Calculated properties

Formula  System  Method  Remark  Stable charge with the Fermi level at the VBM of orthorhombic Hf0.5Zr0.5O2 [e]  Stable charge with the Fermi level at the CBM of orthorhombic Hf0.5Zr0.5O2 [e]
interstitial-type H defect near the interface of an orthorhombic Hf0.5Zr0.5O2(100) layer on non-crystalline Al2O3  depth of 1.4 Å in amorphous Al2O3 from interface 1, 1 O neighbor(s) in charge state +1, 1 Hf and 1 Zr neighbor(s) in charge state -1  r2SCAN  one site in one model; shallow levels aren't counted; its depth differs with its charge  1  -1